Simulation summary

Crystal	Space group	System	Functional	Result
stannite Cu2CdSiTe4	I-42m, tetragonal	N on the Te site (N_Te)	r2SCAN+rVV10 with HSE06 band edges	acceptor level (1−/0) above Ev 0.04 eV; acceptor level (1−/0) below Ec 1.25 eV
Cd4BeSe5	I-4	(110) surface, ending in half a plane of Se over Cd, from the bulk band edges	r2SCAN+rVV10	conduction band minimum below the vacuum level 4.1 eV
Han blue	P4/ncc, tetragonal	-	r²SCAN	net magnetization 0.1 μB/atom
9R-barium ruthenium trioxide	R-3m, rhombohedral	neutral missing Ba atom (v_Ba), Wyckoff 6c, x = 0, y = 0, z = 0.22, barium-rich	r²SCAN	defect formation energy (no ionic relaxation) 7.15 eV; variation of the total magnetic moment -1 μ_B
Zn2Si2AsP3	C2, monoclinic	Ho on the Zn site (Ho_Zn), in the growth environment that most promotes this defect	r2SCAN with HSE06 band edges	defect formation energy at mid-gap 2.47 eV
Zn5Te4S	Imm2, orthorhombic	F on the S site (F_S), in the growth environment that most promotes this defect	r2SCAN+rVV10 with HSE06 band edges	ΔEf(q = +1) with the Fermi energy at the VBM 0.24 eV; ΔEf(q = 0) with the Fermi energy at the VBM 1.74 eV; ΔEf(q = -1) with the Fermi energy at the VBM 2.37 eV
Ca2ZrSi4O12	P21/m	(001) surface, ending in O over 2 O, from the bulk band edges	r²SCAN	conduction band minimum below the vacuum level 1.4 eV
(0001) Ti2Se3 surface	R-3, rhombohedral	outermost layer half a layer of Ti, subsurface 3 Se	r²SCAN	WF 3.8 eV